According to r2SCANh, Zn5SeS4 (I-4) has a high-frequency relative permittivity of 5.35, a lowest optical phonon frequency at Γ of 92 cm^-1 and a maximum zone-center phonon frequency with LO-TO splitting of 343 cm^-1.
At the r2SCANh level, Ag2MgSiTe4 (I-42m, tetragonal) shows a high-frequency relative permittivity of 7.27, a lowest optical phonon frequency at Γ of 36 cm^-1 and a maximum zone-center phonon frequency with LO-TO splitting of 372 cm^-1.
At the r2SCANh level, ZrSb12O20 (I23) shows a high-frequency relative permittivity of 5.47, a lowest optical phonon frequency at Γ of -83 cm^-1 and a maximum zone-center phonon frequency with LO-TO splitting of 697 cm^-1.
At the r2SCANh level, orthorhombic HgO shows a high-frequency relative permittivity of 5.02, a lowest optical phonon frequency at Γ of 37 cm^-1 and a maximum zone-center phonon frequency with LO-TO splitting of 694 cm^-1.
According to DFT-HSE06, Li7NbO6 (P1, triclinic) has a high-frequency relative permittivity of 3.27, a lowest optical phonon frequency at Γ of 161 cm^-1 and a maximum zone-center phonon frequency with LO-TO splitting of 821 cm^-1.
According to DFT-r2SCAN, Ho3IO4 (Cmcm, orthorhombic) has a high-frequency relative permittivity of 4.20, a lowest optical phonon frequency at Γ of 53 cm^-1 and a maximum zone-center phonon frequency with LO-TO splitting of 594 cm^-1.
At the DFT-r2SCAN level, AgC3N4H2 (Pna21, orthorhombic) shows a high-frequency relative permittivity of 3.40, a lowest optical phonon frequency at Γ of 15 cm^-1, a maximum zone-center phonon frequency with LO-TO splitting of 3230 cm^-1 and a mean infrared-active phonon frequency of 70 cm^-1.
At the r2SCAN0 level, two-layer pseudowollastonite (CaO3Si) (C2/c, monoclinic) shows a high-frequency relative permittivity of 2.56, a lowest optical phonon frequency at Γ of 82 cm^-1 and a maximum zone-center phonon frequency with LO-TO splitting of 1207 cm^-1.